First-principles data

N_O centre near the interface of Al2O3-capped Al0.25Ga0.75N(0001), interface 1: amorphous Al2O3 on the (0001) Ga-terminated face of Al0.25Ga0.75N, site 1.0 Å into the Al2O3, bonded to 2 Al + 1 Ga; HSE06 (remark: one site in one model; the glass itself may hold the carrier; a nearby site is lower; a lower state of another sort isn't counted; includes a wider rearrangement of the stack; not converged with the cell's size; this method missed its lab check); defect transition level (+4/+3) above EV of Al0.25Ga0.75N 0.46 eV; depth of the (+4/+3) level below the Al0.25Ga0.75N conduction band minimum 3.26 eV; ε(+4/+3) − E_VBM, a-Al2O3 0.77 eV; Ec − E(+4/+3), amorphous Al2O3 4.67 eV; defect transition level (+3/+2) above EV of Al0.25Ga0.75N 0.66 eV; depth of the (+3/+2) level below the Al0.25Ga0.75N conduction band minimum 3.05 eV